With r2SCAN+U, we obtain for a random alloy of CaMn₀.₇₅V₀.₂₅O₃ (Pnma, #62) a volume of 10.6 Å³ per atom.
With DFT-r2SCAN, we obtain for a random alloy of Mo0.5Sn0.5Ni3 (Pmmn) a volume of 12.0 Å³ per atom.